compound, symmetry, system, functional, remark, result
Ga4TeSe2S, "P2/m, No. 10", -, SG4, doubtful: it includes the strain energy of another functional's geometry, formation energy -0.5 eV per atom
Ba8AuIn2, C2/m, "(001) surface, 22.7 Å film", PET-OMAD-S (machine-learned potential), -, surface energy 0.4 J/m²
Zr3MoRu2Si3, "Cm, No. 8", -, DFT-HSE06, -, density of states within about 0.4 eV of the Fermi level 0.245 states/eV per atom
Ba3IrC3N3, "P63/m, No. 176", -, DFT-PBEsol, -, formation energy -0.7 eV per atom